DFT results

gas-phase reaction B(OiPr)3 + H2O → B(OH)(OiPr)2 + iPrOH / transition-state theory on r2SCAN-D4//PBE0-D3(BJ) (remark: not checked against measurements; the barrier from the reactants' complex may be much higher) / log10 of the pseudo-first-order rate coefficient (s⁻¹) at 200 °C under 100 Pa of the co-reactant -7.0 / log10 of the pseudo-first-order rate coefficient (s⁻¹) at 300 °C under 100 Pa of the co-reactant -5.3 / log10 of the pseudo-first-order rate coefficient (s⁻¹) at 400 °C under 100 Pa of the co-reactant -4.2
gas-phase reaction GeF4 + H2O → GeF3(OH) + HF / transition-state theory on CCSD(T)//PBE0-D3(BJ) (remark: not checked against measurements; the barrier from the reactants' complex may be much higher) / log10 of the pseudo-first-order rate coefficient (s⁻¹) at 200 °C under 100 Pa of the co-reactant -3.4 / log10 of the pseudo-first-order rate coefficient (s⁻¹) at 300 °C under 100 Pa of the co-reactant -2.3 / log10 of the pseudo-first-order rate coefficient (s⁻¹) at 400 °C under 100 Pa of the co-reactant -1.5
the gas-phase reaction GeBr4 + NH3 → GeBr3(NH2) + HBr / transition-state theory on ωB97M(2)//PBE0-D3(BJ) (remark: not checked against measurements; the barrier from the reactants' complex may be much higher) / log10 of the pseudo-first-order rate coefficient (s⁻¹) at 200 °C under 100 Pa of the co-reactant -5.0 / log10 of the pseudo-first-order rate coefficient (s⁻¹) at 300 °C under 100 Pa of the co-reactant -3.7 / log10 of the pseudo-first-order rate coefficient (s⁻¹) at 400 °C under 100 Pa of the co-reactant -2.7
gas-phase reaction GeMe4 + NH3 → GeMe3(NH2) + CH4 / transition-state theory on r2SCAN-D4//PBE0-D3(BJ) (remark: not checked against measurements; the barrier from the reactants' complex may be much higher) / log10 of the pseudo-first-order rate coefficient (s⁻¹) at 200 °C under 100 Pa of the co-reactant -20.7 / log10 of the pseudo-first-order rate coefficient (s⁻¹) at 300 °C under 100 Pa of the co-reactant -16.5 / log10 of the pseudo-first-order rate coefficient (s⁻¹) at 400 °C under 100 Pa of the co-reactant -13.5
the gas-phase reaction TaF5 + NH3 → TaF4(NH2) + HF / transition-state theory on CCSD(T)//PBE0-D3(BJ) (remark: not checked against measurements; the saddle lies below the separated products; the barrier from the reactants' complex may be much higher) / log10 of the pseudo-first-order rate coefficient (s⁻¹) at 200 °C under 100 Pa of the co-reactant -2.4 / log10 of the pseudo-first-order rate coefficient (s⁻¹) at 300 °C under 100 Pa of the co-reactant -1.4 / log10 of the pseudo-first-order rate coefficient (s⁻¹) at 400 °C under 100 Pa of the co-reactant -0.8
gas-phase reaction Ir(Me-amd)(CO)2 + NH3 → Ir(NH2)(CO)2 + HMe-amd, Me-amd: N,N'-dimethylacetamidinato / transition-state theory on ωB97M(2)//PBE0-D3(BJ) (remark: not checked against measurements; the saddle lies below the separated products; the reactants first form a complex; the barrier from the reactants' complex may be much higher) / log10 of the pseudo-first-order rate coefficient (s⁻¹) at 200 °C under 100 Pa of the co-reactant -6.1 / log10 of the pseudo-first-order rate coefficient (s⁻¹) at 300 °C under 100 Pa of the co-reactant -3.5 / log10 of the pseudo-first-order rate coefficient (s⁻¹) at 400 °C under 100 Pa of the co-reactant -1.7
the gas-phase reaction AlMeCl2 + HF → AlMeFCl + HCl / transition-state theory on PBE0-D3(BJ) (remark: not checked against measurements; the saddle lies below the separated products; the reactants first form a complex; the barrier from the reactants' complex may be much higher) / log10 of the pseudo-first-order rate coefficient (s⁻¹) at 300 °C under 100 Pa of the co-reactant 6.7 / log10 of the pseudo-first-order rate coefficient (s⁻¹) at 400 °C under 100 Pa of the co-reactant 6.2
gas-phase reaction GaBr3 + NH3 → GaBr2(NH2) + HBr / transition-state theory on CCSD(T)//ωB97M-V (remark: not checked against measurements; the saddle lies below the separated products; the barrier from the reactants' complex may be much higher) / log10 of the pseudo-first-order rate coefficient (s⁻¹) at 200 °C under 100 Pa of the co-reactant -2.7 / log10 of the pseudo-first-order rate coefficient (s⁻¹) at 300 °C under 100 Pa of the co-reactant -1.7 / log10 of the pseudo-first-order rate coefficient (s⁻¹) at 400 °C under 100 Pa of the co-reactant -1.0
gas-phase reaction CrCp2 + HF → CrCpF + CpH / transition-state theory on ωB97M-V//PBE0-D3(BJ) (remark: not checked against measurements; unsure, as CCSD(T) disagrees; a ground state's spin is unsure; the products need a change of spin; the barrier from the reactants' complex may be much higher) / log10 of the pseudo-first-order rate coefficient (s⁻¹) at 200 °C under 100 Pa of the co-reactant -8.2 / log10 of the pseudo-first-order rate coefficient (s⁻¹) at 300 °C under 100 Pa of the co-reactant -6.2 / log10 of the pseudo-first-order rate coefficient (s⁻¹) at 400 °C under 100 Pa of the co-reactant -4.8
the gas-phase reaction SiMe2(NMe2)2 + HF → SiMeF(NMe2)2 + CH4 / transition-state theory on ωB97M(2)//PBE0-D3(BJ) (remark: not checked against measurements; the barrier from the reactants' complex may be much higher) / log10 of the pseudo-first-order rate coefficient (s⁻¹) at 200 °C under 100 Pa of the co-reactant -13.4 / log10 of the pseudo-first-order rate coefficient (s⁻¹) at 300 °C under 100 Pa of the co-reactant -10.7 / log10 of the pseudo-first-order rate coefficient (s⁻¹) at 400 °C under 100 Pa of the co-reactant -8.7
the gas-phase reaction SiH2Br2 + NH3 → SiHBr2(NH2) + H2 / transition-state theory on ωB97M(2)//PBE0-D3(BJ) (remark: not checked against measurements; the barrier from the reactants' complex may be much higher) / log10 of the pseudo-first-order rate coefficient (s⁻¹) at 200 °C under 100 Pa of the co-reactant -14.1 / log10 of the pseudo-first-order rate coefficient (s⁻¹) at 300 °C under 100 Pa of the co-reactant -11.1 / log10 of the pseudo-first-order rate coefficient (s⁻¹) at 400 °C under 100 Pa of the co-reactant -9.0
the gas-phase reaction NiBr2 + SiH4 → NiHBr + SiH3Br / transition-state theory on PBE0-D3(BJ) (remark: not checked against measurements; the saddle lies below the separated products; oxidative addition wasn't searched) / log10 of the pseudo-first-order rate coefficient (s⁻¹) at 200 °C under 100 Pa of the co-reactant -1.2 / log10 of the pseudo-first-order rate coefficient (s⁻¹) at 300 °C under 100 Pa of the co-reactant -0.2 / log10 of the pseudo-first-order rate coefficient (s⁻¹) at 400 °C under 100 Pa of the co-reactant 0.5